Hg₃Zr (space group Pm3̄m), crystal structure from r2SCAN | LAK + Boltzmann transport with a constant relaxation time (remark: the same calculation in r2SCAN missed its lab check on Hall coefficients for a constant mean free path; the lattice has imaginary phonons at 295 K in one or more functionals; the mean Hall coefficient's sign depends on the scattering that is assumed) | ordinary weak-field Hall coefficient at 295 K (negative if electron-like): -2.53 ×10⁻¹⁰ m³/C
Cu₄Hf₃Si₄ (space group Immm), r²SCAN geometry, a < b < c setting | r2SCAN + spin-orbit coupling + Boltzmann transport with a constant mean free path (remark: the same calculation in r2SCAN missed its lab check) | ordinary weak-field Hall coefficient at 295 K (negative if electron-like) (field along a): -1.29 ×10⁻¹⁰ m³/C | ordinary weak-field Hall coefficient at 295 K (negative if electron-like) (field along b): 3.00 ×10⁻¹⁰ m³/C | ordinary weak-field Hall coefficient at 295 K (negative if electron-like) (field along c): 6.05 ×10⁻¹⁰ m³/C | ordinary weak-field Hall coefficient at 295 K (negative if electron-like) (averaged over directions): 2.59 ×10⁻¹⁰ m³/C
Ga₂InAu₂ (space group P6₃/mmc), crystal structure from r2SCAN | r2SCAN + spin-orbit coupling + Boltzmann transport with a constant mean free path (remark: the same calculation in r2SCAN missed its lab check) | ordinary weak-field Hall coefficient at 295 K (negative if electron-like) (field along a): 0.403 ×10⁻¹⁰ m³/C | ordinary weak-field Hall coefficient at 295 K (negative if electron-like) (field along c): 0.442 ×10⁻¹⁰ m³/C | ordinary weak-field Hall coefficient at 295 K (negative if electron-like) (averaged over directions): 0.416 ×10⁻¹⁰ m³/C
Ir₂Mg (space group P6₃/mmc), crystal structure from r2SCAN | LAK + Boltzmann transport with a constant mean free path (remark: the same calculation in r2SCAN missed its lab check) | ordinary weak-field Hall coefficient at 295 K (negative if electron-like) (field along a): 2.61 ×10⁻¹⁰ m³/C | ordinary weak-field Hall coefficient at 295 K (negative if electron-like) (field along c): 2.00 ×10⁻¹⁰ m³/C | ordinary weak-field Hall coefficient at 295 K (negative if electron-like) (averaged over directions): 2.41 ×10⁻¹⁰ m³/C
Hg3NbF6 (space group P-31m), r2SCAN structure | r2SCAN + spin-orbit coupling + Boltzmann transport with a constant relaxation time (remark: the same calculation in r2SCAN missed its lab check on Hall coefficients for a constant mean free path; without dispersion, so weakly bound layers or chains may lie too far apart; the mean Hall coefficient's sign depends on the scattering that is assumed; may not be converged; so anisotropic that a polycrystal's value can lie far from the mean; numerically unsure, as it hardly conducts in one direction) | ordinary weak-field Hall coefficient at 295 K (negative if electron-like) (field along a): 5.69 ×10⁻¹⁰ m³/C | ordinary weak-field Hall coefficient at 295 K (negative if electron-like) (field along c): -2.08 ×10⁻¹⁰ m³/C | ordinary weak-field Hall coefficient at 295 K (negative if electron-like) (averaged over directions): 3.10 ×10⁻¹⁰ m³/C
Zr3Al3C5 (space group P63/mmc), r2SCAN structure | r2SCAN + Boltzmann transport with a constant mean free path (remark: this method missed its lab check; so anisotropic that a polycrystal's value can lie far from the mean; numerically unsure, as it hardly conducts in one direction) | ordinary weak-field Hall coefficient at 295 K (negative if electron-like) (field along a): -4.73 ×10⁻¹⁰ m³/C | ordinary weak-field Hall coefficient at 295 K (negative if electron-like) (field along c): -6.34 ×10⁻¹⁰ m³/C | ordinary weak-field Hall coefficient at 295 K (negative if electron-like) (averaged over directions): -5.26 ×10⁻¹⁰ m³/C
Cu₄CsS₃ (space group P4/mmm), crystal structure from r2SCAN | LAK + Boltzmann transport with a constant relaxation time (remark: the same calculation in r2SCAN missed its lab check on Hall coefficients for a constant mean free path; so anisotropic that a polycrystal's value can lie far from the mean) | ordinary weak-field Hall coefficient at 295 K (negative if electron-like) (field along a): 5.35 ×10⁻¹⁰ m³/C | ordinary weak-field Hall coefficient at 295 K (negative if electron-like) (field along c): 6.51 ×10⁻¹⁰ m³/C | ordinary weak-field Hall coefficient at 295 K (negative if electron-like) (averaged over directions): 5.74 ×10⁻¹⁰ m³/C
TiRuSi (space group Ima2), r2SCAN structure, axes c < a < b | r2SCAN + Boltzmann transport with a constant mean free path (remark: this method missed its lab check; a component's sign depends on the scattering that is assumed; the bands' parts of the mean Hall coefficient nearly cancel, so unequal scattering could change even its sign; so anisotropic that a polycrystal's value can lie far from the mean) | ordinary weak-field Hall coefficient at 295 K (negative if electron-like) (field along a): 0.354 ×10⁻¹⁰ m³/C | ordinary weak-field Hall coefficient at 295 K (negative if electron-like) (field along b): 6.07 ×10⁻¹⁰ m³/C | ordinary weak-field Hall coefficient at 295 K (negative if electron-like) (field along c): -11.6 ×10⁻¹⁰ m³/C | ordinary weak-field Hall coefficient at 295 K (negative if electron-like) (averaged over directions): -1.74 ×10⁻¹⁰ m³/C
NaHg2 (space group P6/mmm), r2SCAN structure | HSE06 + Boltzmann transport with a constant relaxation time (remark: the same calculation in r2SCAN missed its lab check on Hall coefficients for a constant mean free path; the lattice has imaginary phonons at 295 K in one or more functionals; a component's sign depends on the scattering that is assumed) | ordinary weak-field Hall coefficient at 295 K (negative if electron-like) (field along a): -0.628 ×10⁻¹⁰ m³/C | ordinary weak-field Hall coefficient at 295 K (negative if electron-like) (field along c): 0.681 ×10⁻¹⁰ m³/C | ordinary weak-field Hall coefficient at 295 K (negative if electron-like) (averaged over directions): -0.192 ×10⁻¹⁰ m³/C
Al₂Zr₃ (space group P4₂/mnm), crystal structure from r2SCAN | PBEsol + Boltzmann transport with a constant relaxation time (remark: the same calculation in r2SCAN missed its lab check on Hall coefficients for a constant mean free path; so anisotropic that a polycrystal's value can lie far from the mean) | ordinary weak-field Hall coefficient at 295 K (negative if electron-like) (field along a): 1.71 ×10⁻¹⁰ m³/C | ordinary weak-field Hall coefficient at 295 K (negative if electron-like) (field along c): 3.44 ×10⁻¹⁰ m³/C | ordinary weak-field Hall coefficient at 295 K (negative if electron-like) (averaged over directions): 2.28 ×10⁻¹⁰ m³/C
Ta2B (space group I4/mcm), r2SCAN structure | HSE06 + Boltzmann transport with a constant mean free path (remark: the same calculation in r2SCAN missed its lab check; the lattice has imaginary phonons at 295 K in one or more functionals; so anisotropic that a polycrystal's value can lie far from the mean) | ordinary weak-field Hall coefficient at 295 K (negative if electron-like) (field along a): -1.45 ×10⁻¹⁰ m³/C | ordinary weak-field Hall coefficient at 295 K (negative if electron-like) (field along c): 1.02 ×10⁻¹⁰ m³/C | ordinary weak-field Hall coefficient at 295 K (negative if electron-like) (averaged over directions): -0.628 ×10⁻¹⁰ m³/C
delafossite CoPdO2 (space group R-3m), r2SCAN structure | LAK + Boltzmann transport with a constant relaxation time (remark: the same calculation in r2SCAN missed its lab check on Hall coefficients for a constant mean free path; the mean Hall coefficient's sign depends on the scattering that is assumed; so anisotropic that a polycrystal's value can lie far from the mean; numerically unsure, as it hardly conducts in one direction) | ordinary weak-field Hall coefficient at 295 K (negative if electron-like) (field along a): 2.29 ×10⁻¹⁰ m³/C | ordinary weak-field Hall coefficient at 295 K (negative if electron-like) (field along c): -2.64 ×10⁻¹⁰ m³/C | ordinary weak-field Hall coefficient at 295 K (negative if electron-like) (averaged over directions): 0.646 ×10⁻¹⁰ m³/C
Heusler YPd2Pb (space group Fm-3m), r2SCAN structure | r2SCAN + spin-orbit coupling + Boltzmann transport with a constant mean free path (remark: the same calculation in r2SCAN missed its lab check; the lattice has imaginary phonons at 295 K in one or more functionals) | ordinary weak-field Hall coefficient at 295 K (negative if electron-like): 3.22 ×10⁻¹⁰ m³/C
Nb6Zn7 (space group R-3m), r2SCAN structure | LAK + Boltzmann transport with a constant relaxation time (remark: the same calculation in r2SCAN missed its lab check on Hall coefficients for a constant mean free path) | ordinary weak-field Hall coefficient at 295 K (negative if electron-like) (field along a): 6.94 ×10⁻¹⁰ m³/C | ordinary weak-field Hall coefficient at 295 K (negative if electron-like) (field along c): -24.7 ×10⁻¹⁰ m³/C | ordinary weak-field Hall coefficient at 295 K (negative if electron-like) (averaged over directions): -3.60 ×10⁻¹⁰ m³/C
HgSr (space group Pm3̄m) | r2SCAN + Boltzmann transport with electron-phonon scattering (remark: this method missed its lab check on Hall coefficients for a constant mean free path; may not be converged) | ordinary weak-field Hall coefficient at 295 K (negative if electron-like): 0.083 ×10⁻¹⁰ m³/C | phonon-limited Hall mobility at 295 K: 0.48 cm²/(V s)
Al₄Mo (space group Cm), structure optimized with r2SCAN, axes chosen so that b > a > c | HSE06 + Boltzmann transport with a constant mean free path (remark: the same calculation in r2SCAN missed its lab check; the mean Hall coefficient's sign depends on the scattering that is assumed; so anisotropic that a polycrystal's value can lie far from the mean) | ordinary weak-field Hall coefficient at 295 K (negative if electron-like) (averaged over directions): 5.50 ×10⁻¹⁰ m³/C
BiPdSe (space group P213), r2SCAN structure | LAK + Boltzmann transport with a constant mean free path (remark: the same calculation in r2SCAN missed its lab check; the mean Hall coefficient's sign depends on the scattering that is assumed) | ordinary weak-field Hall coefficient at 295 K (negative if electron-like): 8.93 ×10⁻¹⁰ m³/C
Au₂Y (space group I4/mmm) | r2SCAN + Boltzmann transport with electron-phonon scattering (remark: this method missed its lab check on Hall coefficients for a constant mean free path; the functionals disagree on the Hall coefficient's sign) | ordinary weak-field Hall coefficient at 295 K (negative if electron-like) (field along a): -0.989 ×10⁻¹⁰ m³/C | ordinary weak-field Hall coefficient at 295 K (negative if electron-like) (field along c): 2.55 ×10⁻¹⁰ m³/C | ordinary weak-field Hall coefficient at 295 K (negative if electron-like) (averaged over directions): 0.189 ×10⁻¹⁰ m³/C
ε1-copper germanide, r2SCAN-relaxed structure, a < c < b | PBEsol + Boltzmann transport with a constant mean free path (remark: the same calculation in r2SCAN missed its lab check) | ordinary weak-field Hall coefficient at 295 K (negative if electron-like) (field along a): 1.64 ×10⁻¹⁰ m³/C | ordinary weak-field Hall coefficient at 295 K (negative if electron-like) (field along b): 0.890 ×10⁻¹⁰ m³/C | ordinary weak-field Hall coefficient at 295 K (negative if electron-like) (field along c): 1.33 ×10⁻¹⁰ m³/C | ordinary weak-field Hall coefficient at 295 K (negative if electron-like) (averaged over directions): 1.29 ×10⁻¹⁰ m³/C
Ni2VGa (space group Fm-3m), r2SCAN structure | PBEsol + Boltzmann transport with a constant relaxation time (remark: the same calculation in r2SCAN missed its lab check on Hall coefficients for a constant mean free path; the lattice has imaginary phonons at 295 K in one or more functionals) | ordinary weak-field Hall coefficient at 295 K (negative if electron-like): 0.947 ×10⁻¹⁰ m³/C
β-YAl3 (space group R-3m), r2SCAN structure | HSE06 + Boltzmann transport with a constant mean free path (remark: the same calculation in r2SCAN missed its lab check; the mean Hall coefficient's sign depends on the scattering that is assumed) | ordinary weak-field Hall coefficient at 295 K (negative if electron-like) (field along a): 3.37 ×10⁻¹⁰ m³/C | ordinary weak-field Hall coefficient at 295 K (negative if electron-like) (field along c): -5.85 ×10⁻¹⁰ m³/C | ordinary weak-field Hall coefficient at 295 K (negative if electron-like) (averaged over directions): 0.294 ×10⁻¹⁰ m³/C
V3B4 (space group Immm), r2SCAN structure, axes a < b < c | HSE06 + Boltzmann transport with a constant mean free path (remark: the same calculation in r2SCAN missed its lab check) | ordinary weak-field Hall coefficient at 295 K (negative if electron-like) (field along a): -2.07 ×10⁻¹⁰ m³/C | ordinary weak-field Hall coefficient at 295 K (negative if electron-like) (field along b): -0.432 ×10⁻¹⁰ m³/C | ordinary weak-field Hall coefficient at 295 K (negative if electron-like) (field along c): -1.93 ×10⁻¹⁰ m³/C | ordinary weak-field Hall coefficient at 295 K (negative if electron-like) (averaged over directions): -1.48 ×10⁻¹⁰ m³/C
L12 ScPd3 (space group Pm-3m), r2SCAN structure | r2SCAN + spin-orbit coupling + Boltzmann transport with a constant mean free path (remark: the same calculation in r2SCAN missed its lab check) | ordinary weak-field Hall coefficient at 295 K (negative if electron-like): 2.62 ×10⁻¹⁰ m³/C
ZrSn2 (space group Fddd), r2SCAN structure, axes a < b < c | r2SCAN + spin-orbit coupling + Boltzmann transport with a constant relaxation time (remark: the same calculation in r2SCAN missed its lab check on Hall coefficients for a constant mean free path; the mean Hall coefficient's sign depends on the scattering that is assumed) | ordinary weak-field Hall coefficient at 295 K (negative if electron-like) (field along a): -1.23 ×10⁻¹⁰ m³/C | ordinary weak-field Hall coefficient at 295 K (negative if electron-like) (field along b): -1.65 ×10⁻¹⁰ m³/C | ordinary weak-field Hall coefficient at 295 K (negative if electron-like) (field along c): -2.17 ×10⁻¹⁰ m³/C | ordinary weak-field Hall coefficient at 295 K (negative if electron-like) (averaged over directions): -1.68 ×10⁻¹⁰ m³/C
InPt₂Ca₂ (space group C2/c), structure optimized with r2SCAN, axes chosen so that a > c > b | HSE06 + Boltzmann transport with a constant mean free path (remark: the same calculation in r2SCAN missed its lab check; the mean Hall coefficient's sign depends on the scattering that is assumed) | ordinary weak-field Hall coefficient at 295 K (negative if electron-like) (averaged over directions): 4.05 ×10⁻¹⁰ m³/C
ThSi2-type barium digermanide, crystal structure from r2SCAN | LAK + Boltzmann transport with a constant relaxation time (remark: the same calculation in r2SCAN missed its lab check on Hall coefficients for a constant mean free path) | ordinary weak-field Hall coefficient at 295 K (negative if electron-like) (field along a): 8.57 ×10⁻¹⁰ m³/C | ordinary weak-field Hall coefficient at 295 K (negative if electron-like) (field along c): 4.77 ×10⁻¹⁰ m³/C | ordinary weak-field Hall coefficient at 295 K (negative if electron-like) (averaged over directions): 7.30 ×10⁻¹⁰ m³/C
Y2Ni12P7 (space group P-6), r2SCAN structure | r2SCAN + Boltzmann transport with a constant relaxation time (remark: this method missed its lab check on Hall coefficients for a constant mean free path; so anisotropic that a polycrystal's value can lie far from the mean) | ordinary weak-field Hall coefficient at 295 K (negative if electron-like) (field along a): 2.20 ×10⁻¹⁰ m³/C | ordinary weak-field Hall coefficient at 295 K (negative if electron-like) (field along c): 0.370 ×10⁻¹⁰ m³/C | ordinary weak-field Hall coefficient at 295 K (negative if electron-like) (averaged over directions): 1.59 ×10⁻¹⁰ m³/C
BaAg2Ge2 (space group I4/mmm), r2SCAN structure | r2SCAN + spin-orbit coupling + Boltzmann transport with a constant relaxation time (remark: the same calculation in r2SCAN missed its lab check on Hall coefficients for a constant mean free path) | ordinary weak-field Hall coefficient at 295 K (negative if electron-like) (field along a): 0.458 ×10⁻¹⁰ m³/C | ordinary weak-field Hall coefficient at 295 K (negative if electron-like) (field along c): -0.487 ×10⁻¹⁰ m³/C | ordinary weak-field Hall coefficient at 295 K (negative if electron-like) (averaged over directions): 0.143 ×10⁻¹⁰ m³/C
Bi₂CuZr₆ (space group P6̄2m), crystal structure from r2SCAN | r2SCAN + Boltzmann transport with a constant mean free path (remark: this method missed its lab check; so anisotropic that a polycrystal's value can lie far from the mean) | ordinary weak-field Hall coefficient at 295 K (negative if electron-like) (field along a): 0.750 ×10⁻¹⁰ m³/C | ordinary weak-field Hall coefficient at 295 K (negative if electron-like) (field along c): 29.9 ×10⁻¹⁰ m³/C | ordinary weak-field Hall coefficient at 295 K (negative if electron-like) (averaged over directions): 10.5 ×10⁻¹⁰ m³/C
Rh₃LaSi₂ (space group Imma), structure optimized with r2SCAN, axes chosen so that b > a > c | PBEsol + Boltzmann transport with a constant mean free path (remark: the same calculation in r2SCAN missed its lab check; so anisotropic that a polycrystal's value can lie far from the mean) | ordinary weak-field Hall coefficient at 295 K (negative if electron-like) (field along a): 7.95 ×10⁻¹⁰ m³/C | ordinary weak-field Hall coefficient at 295 K (negative if electron-like) (field along b): 27.8 ×10⁻¹⁰ m³/C | ordinary weak-field Hall coefficient at 295 K (negative if electron-like) (field along c): 25.1 ×10⁻¹⁰ m³/C | ordinary weak-field Hall coefficient at 295 K (negative if electron-like) (averaged over directions): 20.3 ×10⁻¹⁰ m³/C
AlB2-type niobium diboride (space group P6/mmm) | RPBE + Boltzmann transport with electron-phonon scattering (remark: the same calculation in r2SCAN missed its lab check on Hall coefficients for a constant mean free path) | ordinary weak-field Hall coefficient at 295 K (negative if electron-like) (field along a): -1.10 ×10⁻¹⁰ m³/C | ordinary weak-field Hall coefficient at 295 K (negative if electron-like) (field along c): -0.631 ×10⁻¹⁰ m³/C | ordinary weak-field Hall coefficient at 295 K (negative if electron-like) (averaged over directions): -0.945 ×10⁻¹⁰ m³/C | phonon-limited Hall mobility at 295 K (from the means over directions): 9.6 cm²/(V s)
Sn₆Ru₃Ba (space group Cmcm), structure optimized with r2SCAN, axes chosen so that b > a > c | HSE06 + Boltzmann transport with a constant relaxation time (remark: the same calculation in r2SCAN missed its lab check on Hall coefficients for a constant mean free path; so anisotropic that a polycrystal's value can lie far from the mean) | ordinary weak-field Hall coefficient at 295 K (negative if electron-like) (field along a): -11.6 ×10⁻¹⁰ m³/C | ordinary weak-field Hall coefficient at 295 K (negative if electron-like) (field along b): 9.84 ×10⁻¹⁰ m³/C | ordinary weak-field Hall coefficient at 295 K (negative if electron-like) (field along c): 30.8 ×10⁻¹⁰ m³/C | ordinary weak-field Hall coefficient at 295 K (negative if electron-like) (averaged over directions): 9.68 ×10⁻¹⁰ m³/C